First-principles data

r2SCAN+rVV10 run on iron monoaluminide (FeAl) [Imma], under biaxial strain of +2% in the (001) plane finished: total magnetic moment per atom = 1.12 μ_B/atom